When the band of the rock of BH2 bonded to two Si (mixed with the twist of BH2 bonded to two Si; one mode per cell) at the reacting site after the step B2H6(g) → BH3* + BH3(g) (at the two atoms of one dimer (bare Si and bare Si)) on otherwise H-covered Si(001)-2×1 (2.4 nm² cell) is calculated with rev-vdW-DF2 (remark: the product may have lower forms), the harm. freq. is 578 1/cm. We ran RPBE at r2SCAN's lattice on a complex of C incorporated on the Si sublattice and Al incorporated on the Si sublattice in quartz (silica) in P3_221 (charge 0, C1 symmetry, local vibrational mode: the highest of 2, mainly a stretch of O-C) (remark: its lab check passed, but had no case like this) and found that its harm. freq. is 1591 1/cm.